{"compound": "Co5Ge", "space_group": "P4/mmm", "method": "r2SCAN", "net spin moment [μ_B/atom]": 1.42}
{"compound": "BiAl3Te6", "space_group": "P-31m, No. 162", "method": "r2SCAN+rVV10", "net spin moment [μ_B/atom]": 0.00}
{"compound": "Y2PtTe2", "space_group": "Pnma", "method": "r2SCAN+rVV10", "net spin moment [μ_B/atom]": 0.00}
{"compound": "Co10Ge3Si7", "space_group": "Pmc21", "method": "r2SCAN", "net spin moment [μ_B/atom]": 0.00}